| Crystal | Method | Remark | Shortest distance to an Ta atom at the transition state of the lowest-barrier hop [Å] | zTS − z_top(clean) for the lowest-barrier hop [Å] | Bader charge at the transition state of the lowest-barrier hop [e] | Magnitude of the adatom's Hirshfeld spin moment at the transition state of the lowest-barrier hop [μB] |
|---|---|---|---|---|---|---|
| a single Mo adatom on Ta(110) with Ti in a quarter of its top layer | PBEsol | the added element's arrangement is assumed | 2.38 | 1.78 | -0.44 | 0.00 |